First-principles data

- TaPt (P4/nmm, tetragonal), under biaxial strain of -1.5% in the (100) plane: EAM (force field) lowest optical phonon at the zone centre (negative if imaginary) 89.00 cm⁻¹
- lithium orthotantalate (Li₃TaO₄) (C2/m, monoclinic), under biaxial strain of -2% in the (001) plane: r²SCAN lowest optical phonon at the zone centre (negative if imaginary) 120.5 cm⁻¹, mean electronic relative permittivity 3.756, long-wavelength refractive index (mean over directions) 1.938
- TaRhNiMn (I4̄m2, tetragonal): MN15-L magnetic moment 0.00 μB per atom
- Au₃NbTe₄ (P4̄3m, cubic): r²SCAN lowest optical phonon at the zone centre (negative if imaginary) 36.08 cm⁻¹, mean electronic relative permittivity 9.703, long-wavelength refractive index (mean over directions) 3.115, birefringence (extraordinary less ordinary index) 0.000
- IrRhCuSi (F4̄3m, cubic): r²SCAN+SOC volume 12.6 Å³ per atom
- BaRh₃Ge₂ (P6/mmm, hexagonal): SevenNet-0 (machine-learned potential) formation energy -0.72 eV per atom
- Pt₂Cu₃Al₃ (P6̄2m, hexagonal): r²SCAN phonon-limited resistivity at 300 K 11.9 μΩ cm
- Pt₃Ag₅ (R3̄m, rhombohedral): PBEsol lowest optical phonon at the zone centre (negative if imaginary) 79.69 cm⁻¹, resistivity from phonons at 300 K (in the basal plane) 5.372 μΩ cm, resistivity from phonons at 300 K (along c) 5.138 μΩ cm, electron-phonon coupling constant λ 0.158, electrons' mean free path at 300 K 22.30 nm
- BaZnIn₃ (I4mm, tetragonal): MACE-MPA-0 (machine-learned potential) formation energy -0.36 eV per atom
- ordered BaCdZn₀.₅Hg₀.₅Cu₂ (C222, orthorhombic): r²SCAN calculated band gap 0.00 eV
- GeSi3 (P-4m2), +0.8% uniaxial strain along [100]: PET-MAD-S 1.6 (machine-learned potential) energy relative to the unstrained cell 0.447 meV/atom, uniaxial stress, positive in tension 0.957 GPa
- YGe2 (Fddd): r²SCAN volume 21.7 Å³ per atom
- Ti₃MoIn₂ (P4/mmm, tetragonal): r²SCAN phonon-limited resistivity at 300 K 104.5 μΩ cm
- CsCdTlF₄ (I4mm, tetragonal): r²SCAN formation energy -2.45 eV per atom
- MoRh₆Al (P4/mmm, tetragonal): PET-OMAD-S (machine-learned potential) (remark: without LO-TO splitting) highest zone-center phonon 272 cm⁻¹
- ZrSn₂S₄Se₂ (P3m1, trigonal), 4 GPa: HSE06+D3(BJ) lowest optical phonon at the zone centre (negative if imaginary) 37.95 cm⁻¹
- zinc-blende beryllium selenide: HSE06 calculated band gap 3.51 eV; vs experiment: band gap 4.2 eV
- In3AlAs2Sb2 (P3m1): PET-OMat-S (machine-learned potential) shear modulus (Hill average) 19.55 GPa, Young's modulus (Hill average) 50.89 GPa, elastic constant C11 67.34 GPa, elastic constant C12 32.37 GPa, elastic constant C13 24.99 GPa, elastic constant C33 86.98 GPa
- K3In2Cl5 (I4/mmm): PET-OMat-S (machine-learned potential) lowest optical phonon at the zone centre (negative if imaginary) 20.93 cm⁻¹
- BeHg₄STe₄ (Imm2, orthorhombic): HSE06 calculated smallest direct gap 0.235 eV
- Na₂Ni₃Se₄ (Fmmm, orthorhombic): r²SCAN+rVV10 formation energy -0.60 eV per atom
- stannite Cu₂HgGeS₄ (I4̄2m, tetragonal), ε = -2.25% along [110], all other strain components zero: r²SCAN mean distance to the nearest neighbour 2.289 Å, shortest distance from Cu to its first shell of neighbours 2.279 Å, longest distance from Cu to its first shell of neighbours 2.280 Å
- ordered Mg₀.₅Zn₀.₅BeS₂ (P4̄2m, tetragonal), under biaxial strain of +1% in the (001) plane: rSCAN calculated smallest direct gap 3.655 eV
- Pb₃ZnSTe₂Se (Pm, monoclinic), +1.2% axial strain in the [001] direction: HSE06 calculated band gap 1.23 eV
- Cs₂NaInI₄ (P2/m, monoclinic), +3% (001) biaxial strain, out-of-plane dimension fixed: TASK calculated band gap 4.41 eV
- HfMoS₃Te (P3m1, trigonal), 0.5 GPa: rVV10 density of states within about 0.2 eV of the Fermi level 0.657 states/eV per atom
- RuCo₂Ga₃ (P4/mmm, tetragonal): HSE06 elastic constant C33 350.3 GPa, elastic constant C44 110.5 GPa, Poisson's ratio (Hill average) 0.276, longitudinal speed of sound in a polycrystal 6.010 km/s, transverse speed of sound in a polycrystal 3.342 km/s, elastic Debye temperature 481.5 K
- MnV₃P₂ (I4mm, tetragonal): HSE06 density of states within about 0.2 eV of the Fermi level 0.277 states/eV per atom, spin polarisation near the Fermi level 6.20 %, largest spin moment on one atom 3.994 μB
- AgCuZn₂ (P4/mmm, tetragonal): PBEsol density of states within about 0.2 eV of the Fermi level 0.244 states/eV per atom, mean Fermi velocity 12.11 10⁵ m/s, shear modulus (Hill average) 34.10 GPa, Young's modulus (Hill average) 93.78 GPa, elastic constant C11 140.3 GPa, elastic constant C12 116.1 GPa
- Cd2MgZn3Se6 (P1): MACE-MPA-0 (machine-learned potential) (remark: without LO-TO splitting) highest zone-center phonon 270 cm⁻¹
- MgIn₂GeN₄ (I4̄2m, tetragonal): SevenNet-l3i5 (machine-learned potential) (remark: without LO-TO splitting) highest zone-center phonon 649 cm⁻¹
- Co₂Cd₂Ge (P3̄m1, trigonal): PBEsol bulk modulus 123 GPa